r2SCAN ΔSCF predicts that an O atom (of a hydroxyl; neighbours Zn at 1.93 Å (which has 4 O), In at 2.25 Å (5 O), In at 2.33 Å (4 O); H at 0.973 Å; 0.97 Å from the defect) at interstitial H (charge -1; as a hydroxyl; nearest metals Zn at 2.4 Å, Ga at 2.6 Å, In at 2.6 Å, In at 2.9 Å and Zn at 3.2 Å) in amorphous form of InGaZnO4 (remark: a learned potential made the glass; it may ionize in a larger cell; metals trap two of the electrons, and in HSE06 such forms are almost never as stable as charge +1; includes a lasting rearrangement of the glass; without the cell's charged background, about 0.2 eV higher per unit of positive charge) has an EB(O 1s) − ⟨EB(O 1s, defect-free film)⟩ of 1.18 eV.